cubic C (carbon) (Fd-3m, #227), substitutional Pd, global-minimum configuration found for each charge state
functional: DD-r2SCAN
remark: the spin is unsure
(+1/0) donor level above the valence band: 2.37 eV
pressure coefficient of the (+1/0) transition level relative to the valence band maximum: 4 meV/GPa
d(EC − ET)/dp, +1/0 level: 1 meV/GPa

GaN (gallium mononitride), complex of a Mn dopant on a Ga site and a S dopant on a N site, spin-polarized, total moment 3 μB at charge state +2 and 4 μB at charge state +1
functional: HSE06
remark: the pair isn't bound at some charges
(+2/+1) double donor level above the valence band: 0.31 eV
(+2/+1) double donor level below the conduction band: 2.90 eV

monoclinic gallium sesquioxide, complex of a Ge dopant on a Ga site and a N dopant on an O site, global-minimum configuration found for each charge state
functional: HSE06
remark: the pair may not be bound; its two charges lie on unlike sites or axes; not checked against measurements
(+2/+1) double donor level above the valence band: 1.08 eV
pressure coefficient of the (+2/+1) transition level relative to the valence band maximum: -4 meV/GPa
d(EC − ET)/dp, +2/+1 level: 50 meV/GPa

zeta-diniobium pentoxide, B dopant on an O site, site 8f (2 × Nb, mean bond length 1.94 Å)
functional: r2SCAN with HSE06 band edges
remark: a lower state may be missing; an unsure finite-size correction; the host's gap is unsure; the carriers probably lie mostly on the host's atoms
(+5/+4) transition level above the valence band: 3.24 eV
(+5/+4) transition level below the conduction band: 0.82 eV

cubic magnesium zinc selenide MgZn3Se4 (P-43m, #215), Sb dopant on a Mg site, chemically ordered alloy
functional: HSE06
remark: a charge may not be stable; the host's gap may be too narrow
(+3/+2) triple donor level above the valence band: 0.17 eV
(+3/+2) triple donor level below the conduction band: 2.46 eV
(0/-1) acceptor level above the valence band: 2.54 eV
(0/-1) acceptor level below the conduction band: 0.10 eV

normal spinel magnesium aluminium oxide, Co in an interstitial position
functional: DD-RSH-CAM
remark: a lower state may be missing; less sure for a partly filled d or f shell; the carriers may be the host's own; a charge may not be stable; the host's gap may be too wide; this method missed its lab check
(+4/+3) transition level above the valence band: 0.59 eV
(+4/+3) transition level below the conduction band: 8.64 eV

beta-trisilicon tetranitride, complex of the N vacancy and H in an interstitial position, N site type: 3 × Si at mean 1.74 Å, spin polarization 0 μB at q = 0 and 1 μB at q = -1, metastable minimum used for q = 0
functional: r²SCAN
remark: one charge is never the lowest (negative U); this method missed its lab check
(0/-1) acceptor level above the valence band: 3.18 eV
(0/-1) acceptor level below the conduction band: 1.81 eV

4H-carborundum, complex of a C-on-Si antisite and a Mg dopant on a Si site, h and k Si sites, moment 2 μB for q = 0 and 1 μB for q = -1, metastable structure for q = -1
functional: r²SCAN
remark: the spin is unsure; this method missed its lab check
(0/-1) acceptor level above the valence band: 0.49 eV
(0/-1) acceptor level below the conduction band: 2.12 eV

monoclinic Al7BN8 (Cm, #8), Nb dopant on a B site, chemically ordered alloy
functional: DD-RSH-CAM
remark: less sure for a partly filled d or f shell
(+2/+1) double donor level above the valence band: 2.88 eV
(+2/+1) double donor level below the conduction band: 3.02 eV
(+1/0) donor level above the valence band: 3.56 eV
(+1/0) donor level below the conduction band: 2.33 eV

cubic La2O3 (Ia-3), interstitial Au
functional: r2SCAN with HSE06 band edges
remark: a lower state may be missing; spin-orbit coupling matters here, and is left out; less sure for a partly filled d or f shell; r2SCAN misplaces the host's 4f levels; the carriers may be the host's own; the host's gap may be too narrow; the guest may have taken a host atom's site
(+1/-1) transition level above the valence band: 2.97 eV
(+1/-1) transition level below the conduction band: 1.95 eV

rhombohedral dibismuth tritelluride, B dopant on a Te site, Wyckoff position 6c, coordinated by 3 Bi and 2 Te at 3.36 Å on average
functional: r2SCAN+rVV10 with HSE06 band edges
remark: spin-orbit coupling matters here, and is left out; this method missed its lab check
(+4/-1) transition level above the valence band: 0.36 eV
(+4/-1) transition level below the conduction band: 0.48 eV

bixbyite In2O3 (Ia-3), Ga on In's site next to interstitial O, in its lowest form at each charge
functional: DD-r2SCAN
remark: not checked against measurements
(+1/0) donor level above the valence band: 1.52 eV
pressure coefficient of the (+1/0) transition level relative to the valence band maximum: -10 meV/GPa
d(EC − ET)/dp, +1/0 level: 46 meV/GPa

cubic scandium sesquioxide, P dopant on an O site
functional: DD-RSH-CAM
remark: an unsure finite-size correction; the host's gap may be too wide; this method missed its lab check
(+7/+5) transition level above the valence band: 2.31 eV
(+7/+5) transition level below the conduction band: 4.97 eV

rhombohedral BaTiO3 (R3m), interstitial Mo
functional: HSE06
remark: a lower state may be missing; less sure for a partly filled d or f shell; a charge may not be stable; the host's gap is unsure; the guest may have taken a host atom's site; this method missed its lab check
(+5/+4) transition level above the valence band: 2.29 eV
(+5/+4) transition level below the conduction band: 1.87 eV
(+4/+3) transition level above the valence band: 2.61 eV
(+4/+3) transition level below the conduction band: 1.55 eV
(+3/+2) triple donor level above the valence band: 2.62 eV
(+3/+2) triple donor level below the conduction band: 1.54 eV

iridium interstitial in amorphous MgSiO3, ground-state site in each structural model, averaged over models
functional: PBEsol on r2SCAN geometries
remark: not checked against measurements; a learned potential made the glass
(+3/+2) triple donor level above the valence band: 1.20 eV
(+2/0) transition level above the valence band: 1.41 eV
(0/-1) acceptor level above the valence band: 2.24 eV

monoclinic hafnium(IV) oxide (P2_1/c, #14), complex of a Nb dopant on a Hf site and H in an interstitial position, global-minimum configuration found for each charge state
functional: DD-r2SCAN
remark: not checked against measurements
(0/-1) acceptor level above the valence band: 4.67 eV
pressure coefficient of the (0/-1) transition level relative to the valence band maximum: 26 meV/GPa
d(EC − ET)/dp, 0/-1 level: -18 meV/GPa

cubic boron nitride, Si in an interstitial position
functional: r2SCAN with HSE06 band edges
remark: a lower state may be missing; the guest may have taken a host atom's site; the host's gap may be too narrow
(+1/0) donor level above the valence band: 3.35 eV
(+1/0) donor level below the conduction band: 2.44 eV

1T-HfS2 (P-3m1), Bi on Hf's site
functional: HSE06
remark: spin-orbit coupling matters here, and is left out; may be too shallow; a less sure level; this method missed its lab check
(0/-1) acceptor level above the valence band: 0.30 eV
(0/-1) acceptor level below the conduction band: 1.56 eV

sapphire (aluminum(III) oxide), complex of a Ca dopant on an Al site and H in an interstitial position, global-minimum configuration found for each charge state
functional: DD-r2SCAN
remark: not checked against measurements
(+2/+1) double donor level above the valence band: 1.18 eV
pressure coefficient of the (+2/+1) transition level relative to the valence band maximum: -17 meV/GPa
d(EC − ET)/dp, +2/+1 level: 67 meV/GPa

iridium interstitial in amorphous CaMgSi2O6, ground-state site in each structural model, averaged over models
functional: DD-PBE0 on r2SCAN geometries
remark: not checked against measurements; a learned potential made the glass
(+3/+2) triple donor level above the valence band: 3.68 eV
(+2/+1) double donor level above the valence band: 4.06 eV
(+1/0) donor level above the valence band: 4.73 eV
(0/-1) acceptor level above the valence band: 4.77 eV

zinc-blende InP (F-43m), Sb on In's site, net spin 0 μB at charge +2 and 1 μB at charge +1
functional: r²SCAN
remark: this method missed its lab check
(+2/+1) double donor level above the valence band: 0.55 eV
(+2/+1) double donor level below the conduction band: 0.48 eV

zinc-blende boron monophosphide (F-43m, #216), Sc dopant on a B site
functional: r2SCAN with HSE06 band edges
remark: less sure for a partly filled d or f shell
(+1/0) donor level above the valence band: 0.60 eV
(+1/0) donor level below the conduction band: 1.36 eV

cubic Dy2O3 (dysprosium sesquioxide) (Ia-3, #206), Ag in an interstitial position
functional: G0W0@r2SCAN + r2SCAN relaxation energies
remark: a lower state may be missing; less sure for a partly filled d or f shell; the carriers may be the host's own; the host's gap may be too narrow; not converged with the cell's size; not checked against measurements
(+2/+1) double donor level above the valence band: 0.82 eV

ZnO (zinc monoxide), complex of a Ga dopant on a Zn site and the Zn vacancy, spin-polarized, total moment 1 μB at charge state 0 and 0 μB at charge state -1
functional: r²SCAN
remark: this method missed its lab check
(0/-1) acceptor level above the valence band: 0.28 eV
(0/-1) acceptor level below the conduction band: 0.98 eV